Task: estimate the GFN1-xTB (tight binding) result for Al1 As3 Ga3 Sb1 (R3m, no. 160).
Answer: shear modulus (Hill average) 23.47 GPa, Young's modulus (Hill average) 62.06 GPa, highest zone-centre vibration of the computed cell 320.0 cm⁻¹, energy of mixing from Al4SbAs3 and Ga4SbAs3 in the P-43m structure -22.94 meV/atom, Poisson's ratio (Hill average) 0.322 and Vickers hardness (empirical estimate) 3.544 GPa

Q: What does SevenNet-0 (machine-learned potential) give for Be1 F6 Pd1 (R$\bar{3}$, no. 148)?
A: The shear modulus (Hill average) is 29.82 GPa, the Young's modulus (Hill average) is 74.91 GPa, the elastic constant C11 is 84.57 GPa, the elastic constant C12 is 10.30 GPa, the elastic constant C13 is 43.72 GPa and the elastic constant C33 is 130.8 GPa.